DFT results

amorphous In-Zn mixed oxide with a molar In-to-Zn ratio of 1:1, O atom (bonded to 2 In and 2 Zn at 1.99 to 2.20 Å), quenched, defect-free, sample ID 6; LAK on r2SCAN geometries (remark: such values missed their lab check; a learned potential made the glass); ¹⁷O quadrupole coupling C_Q (eQV_zz/h) 1.72 MHz
substrate-free TiO₂ film (tetragonal rutile, P42/mnm) with (110) orientation and 6 layers of cations, 2×1 cell, bare, 1 La on Ti sites and 1 F on O sites per 38 Å² cell, dopants in the outermost cation layer; r2SCAN+rVV10 (remark: not checked against measurements); solution energy (taking up hexagonal La2O3 and HF and giving off rutile TiO2 and H2O) -0.610 eV per La; doping-induced change in the vacuum level difference (dopant-side surface minus opposite surface) -2.63 eV